the reaction tmm* → CH2C(CH)CH2* + H* on Al-terminated Ni2Al3(10-11), tmm: trimethylenemethane
functional: harmonic transition-state theory on r2SCAN+rVV10//rev-vdW-DF2
remark: the same calculation in rev-vdW-DF2 missed its lab check on barriers
log10 k_fwd (s⁻¹) at 200 °C: -6.8
log10 k_fwd (s⁻¹) at 300 °C: -3.3
log10 k_fwd (s⁻¹) at 400 °C: -0.8
log₁₀(k_−1/s⁻¹), reverse step, per site with θ = 1 for each reacting adsorbate, T = 300 °C: -1.6

reaction RuCl2(CO)3* + H* → RuCl(CO)3* + HCl* on the Ru(0001) surface
functional: harmonic transition-state theory on r2SCAN+rVV10//rev-vdW-DF2
remark: the same calculation in rev-vdW-DF2 missed its lab check on barriers; the path's real top is probably higher; only an estimate, as no saddle converged
log10 of the forward rate constant in s⁻¹ at 200 °C, per site at unit coverages: -7.4
log10 of the forward rate constant in s⁻¹ at 300 °C, per site at unit coverages: -3.8
log10 of the forward rate constant in s⁻¹ at 400 °C, per site at unit coverages: -1.3

the reaction SiH3CH3* → SiH2CH3* + H* on Si-terminated Mo3Si(110) precovered with 3.7 N(CH3)2 per nm², 1.35 nm² cell
functional: harmonic transition-state theory on optB88-vdW//rev-vdW-DF2
remark: the same calculation in rev-vdW-DF2 missed its lab check on clean surfaces' barriers; the layer rearranges into a higher form than its reference, and a lower one may exist; the search may have missed a lower arrangement of the layer
log10 k_fwd (s⁻¹) at 200 °C: 9.4
log10 k_fwd (s⁻¹) at 300 °C: 10.1
log10 k_fwd (s⁻¹) at 400 °C: 10.6
log₁₀(k_−1/s⁻¹), reverse step, per site with θ = 1 for each reacting adsorbate, T = 300 °C: 10.9
decadic logarithm of the reactive sticking coefficient at 300 °C in the absence of blocking by the layer: 0.0

the reaction NH3* → NH2* + H* on Mo(110) precovered with 2.3 (EtCp) per nm², 1.75 nm² cell
functional: harmonic transition-state theory on RPBE//rev-vdW-DF2
remark: the reactant is unbound in this method, so this means little
log10 k_fwd (s⁻¹) at 200 °C: 8.3
log10 k_fwd (s⁻¹) at 300 °C: 9.1
log10 k_fwd (s⁻¹) at 400 °C: 9.7

surface reaction cyclo[CH(CH3)CH2CH2CH2CH2](ads) → cyclo[C(CH3)CH2CH2CH2CH2](ads) + H(ads) on HfN(100) with mixed Hf/N termination
functional: harmonic transition-state theory on rev-vdW-DF2
remark: this method missed its lab check on barriers
log10 k_fwd (s⁻¹) at 200 °C: -2.5
log10 k_fwd (s⁻¹) at 300 °C: 0.0
log10 k_fwd (s⁻¹) at 400 °C: 1.8
log₁₀(k_−1/s⁻¹), reverse step, per site with θ = 1 for each reacting adsorbate, T = 300 °C: -1.8
log10 of the reaction probability per gas-surface collision at 300 °C: -11.6

reaction dmap* + H2O2* → Hdmap* + OOH* on Cu(111), Hdmap: 1-dimethylamino-2-propanol, dmap: 1-dimethylamino-2-propoxide
functional: harmonic transition-state theory on RPBE//rev-vdW-DF2
log10 of the forward rate constant in s⁻¹ at 200 °C, per site at unit coverages: 10.8
log10 of the forward rate constant in s⁻¹ at 300 °C, per site at unit coverages: 11.0
log10 of the forward rate constant in s⁻¹ at 400 °C, per site at unit coverages: 11.1
log₁₀(k_−1/s⁻¹), reverse step, per site with θ = 1 for each reacting adsorbate, T = 300 °C: 12.2

splitting of surface-bound SiHCH2CHCH2 into surface-bound SiCH2CHCH2 and one hydrogen adatom on the nickel/silicon-terminated (010) face of NiSi (b the shortest axis, c the longest)
functional: harmonic transition-state theory on rev-vdW-DF2
remark: this method missed its lab check on barriers
log10 k_fwd (s⁻¹) at 200 °C: 7.9
log10 k_fwd (s⁻¹) at 300 °C: 8.8
log10 k_fwd (s⁻¹) at 400 °C: 9.4
log₁₀(k_−1/s⁻¹), reverse step, per site with θ = 1 for each reacting adsorbate, T = 300 °C: 8.6

the reaction SiHCl3* → SiHCl2* + Cl* on Si-terminated IrSi(011) (axes b < a < c) precovered with 2.5 CH2CHCH2 per nm², 1.57 nm² cell
functional: harmonic transition-state theory on r2SCAN+rVV10//rev-vdW-DF2
remark: the same calculation in rev-vdW-DF2 missed its lab check on clean surfaces' barriers; the barrier may be too high, as the path starts above the reactants' lowest state; the layer rearranges into a higher form than its reference, and a lower one may exist; the saddle is mainly another motion than the bond's breaking; further bonds break past the saddle
log10 k_fwd (s⁻¹) at 200 °C: 3.1
log10 k_fwd (s⁻¹) at 300 °C: 4.6
log10 k_fwd (s⁻¹) at 400 °C: 5.7
log₁₀(k_−1/s⁻¹), reverse step, per site with θ = 1 for each reacting adsorbate, T = 300 °C: -3.2
decadic logarithm of the reactive sticking coefficient at 300 °C in the absence of blocking by the layer: -8.0

SiH4* → SiH3* + H* over Si-terminated TaSi2(10-12) in the presence of 7.9 CH3O per nm², 1.53 nm² cell
functional: harmonic transition-state theory on rev-vdW-DF2
remark: this method missed its lab check on clean surfaces' barriers; the surface itself rearranges; the layer rearranges into a lower form than its reference; an adsorbed state may be short-lived; it may split as it lands; the layer has a lower arrangement that the search missed; counts from the reactant's rearranged layer; the top may be too high, as its layer is in a higher form than the reactant's; the search may have missed a lower arrangement of the layer; may include a further rebuilding of the surface
log10 k_fwd (s⁻¹) at 200 °C: 7.9
log10 k_fwd (s⁻¹) at 300 °C: 8.3
log10 k_fwd (s⁻¹) at 400 °C: 8.5

the reaction SiH2Cl2* → SiH2Cl* + Cl* on Si-terminated tetragonal WSi2(112) precovered with 4.8 CH3 per nm², 1.24 nm² cell
functional: harmonic transition-state theory on optB88-vdW//rev-vdW-DF2
remark: the same calculation in rev-vdW-DF2 missed its lab check on clean surfaces' barriers; the barrier may be too high, as the path starts above the reactants' lowest state; the layer rearranges into a higher form than its reference, and a lower one may exist
log10 k_fwd (s⁻¹) at 200 °C: -3.8
log10 k_fwd (s⁻¹) at 300 °C: -1.1
log10 k_fwd (s⁻¹) at 400 °C: 0.9
decadic logarithm of the reactive sticking coefficient at 300 °C in the absence of blocking by the layer: -14.1

reaction CHC* → CH* + C* on Al/Cu-terminated η2-CuAl(001) (axes b < c < a)
functional: harmonic transition-state theory on RPBE//rev-vdW-DF2
remark: the surface itself rearranges
log10 k_fwd (s⁻¹) at 200 °C: -8.1
log10 k_fwd (s⁻¹) at 300 °C: -4.6
log10 k_fwd (s⁻¹) at 400 °C: -2.1
log₁₀(k_−1/s⁻¹), reverse step, per site with θ = 1 for each reacting adsorbate, T = 300 °C: -1.2

the reaction H2* → 2 H* on Ir(211) precovered with 2.2 (EtCp) per nm², 1.82 nm² cell
functional: harmonic transition-state theory on rev-vdW-DF2
remark: this method missed its lab check on clean surfaces' barriers; the saddle is mainly another motion than the bond's breaking
log10 k_fwd (s⁻¹) at 200 °C: 10.5
log10 k_fwd (s⁻¹) at 300 °C: 10.6
log10 k_fwd (s⁻¹) at 400 °C: 10.7
log₁₀(k_−1/s⁻¹), reverse step, per site with θ = 1 for each reacting adsorbate, T = 300 °C: 2.1

SiH2I2* → SiHI2* + H* over Si-terminated NiSi2(111) in the presence of 7.8 CO per nm², 1.15 nm² cell
functional: harmonic transition-state theory on optB88-vdW//rev-vdW-DF2
remark: the same calculation in rev-vdW-DF2 missed its lab check on clean surfaces' barriers; the surface itself rearranges; the layer rearranges into a lower form than its reference; the layer has a lower arrangement that the search missed; counts from the reactant's rearranged layer; the top may be too high, as its layer is in a higher form than the reactant's; the layer is metastable
log10 k_fwd (s⁻¹) at 200 °C: 1.3
log10 k_fwd (s⁻¹) at 300 °C: 3.2
log10 k_fwd (s⁻¹) at 400 °C: 4.6

the reaction ScCp3* → ScCp2* + (Cp)* on Al/Sc-terminated Al3Sc(111) precovered with 15.3 Al per nm², 2.03 nm² cell
functional: harmonic transition-state theory on r2SCAN+rVV10//rev-vdW-DF2
remark: the same calculation in rev-vdW-DF2 missed its lab check on clean surfaces' barriers; the surface itself rearranges; the layer rearranges into a higher form than its reference, and a lower one may exist; only an estimate, as no saddle converged; may be too fast, as any rise to the separated fragments isn't counted
log10 k_fwd (s⁻¹) at 200 °C: 5.9
log10 k_fwd (s⁻¹) at 300 °C: 7.0
log10 k_fwd (s⁻¹) at 400 °C: 7.7
log10 of the reaction probability per gas-surface collision at 300 °C: -2.3

the reaction Al(CH3)2Cl* → Al(CH3)Cl* + CH3* on Al/Ni-terminated NiAl(110) precovered with 8.5 CO per nm², 0.94 nm² cell
functional: harmonic transition-state theory on RPBE//rev-vdW-DF2
remark: the barrier may be too high, as the path starts above the reactants' lowest state; may be too fast, as any rise to the separated fragments isn't counted; the reactant is unbound in this method, so this means little
log10 k_fwd (s⁻¹) at 200 °C: 2.0
log10 k_fwd (s⁻¹) at 300 °C: 3.8
log10 k_fwd (s⁻¹) at 400 °C: 5.1

the reaction RhO(acac)* → Rh(acac)* + O* on Rh(100), acac: acetylacetonate
functional: harmonic transition-state theory on rev-vdW-DF2
remark: this method missed its lab check on barriers
log10 k_fwd (s⁻¹) at 200 °C: 7.4
log10 k_fwd (s⁻¹) at 300 °C: 8.4
log10 k_fwd (s⁻¹) at 400 °C: 9.1
log₁₀(k_−1/s⁻¹), reverse step, per site with θ = 1 for each reacting adsorbate, T = 300 °C: 8.2